Computed values

Cu2ZnSiTe2Se2 (space group C2), electrons by HSE06+SOC -> highest power factor over relaxation time (300 K) 5.2 ×10¹⁰ W/(m K² s), highest power factor over relaxation time (600 K) 16 ×10¹⁰ W/(m K² s), highest power factor over relaxation time (900 K) 30 ×10¹⁰ W/(m K² s)
barium niobium oxide Ba2Nb2O7 (space group C2/m, no. 12) by r2SCAN (remark: without LO-TO splitting) -> highest zone-center phonon 890 cm⁻¹